Calculated properties

Within r2SCAN, RaYbCuS3 (space group Cmcm) is found to have a closest Cu–S contact distance of 2.32 Å, a closest Yb–S contact distance of 2.68 Å and a closest Ra–S contact distance of 3.26 Å.

Within r2SCAN+rVV10, C10H18N2O6Zn2 (space group P2_1/c) is found to have a closest H–O contact distance of 0.99 Å, a closest H–C contact distance of 1.09 Å, a closest C–O contact distance of 1.25 Å, a closest N–C contact distance of 1.48 Å and a closest Zn–O contact distance of 1.91 Å.